| Crystal | Case | Functional | Remark | Number of molecules per unit area at saturation (until sites run out or further molecules gain over 0.5 eV less than the first) [molecules per nm²] |
|---|---|---|---|---|
| methylated amorphous SiO₂ with 2.8 Si-CH₃/nm² and 1.4 OH/nm² (model of SiOCH) | inhibitor layer of HCOOH (bound by HCOOH + OH* → CHO2* + H2O), slab cell with a surface area of 1.45 nm² | ωB97M-V//r2SCAN+rVV10 | r2SCAN+rVV10 missed its lab check on layers' densities and losses; another form might fill its gaps; one patch of a glass that a learned potential made; the full layer is unfavourable at 200 °C and 100 Pa; the slab may have a lower form | 1.4 |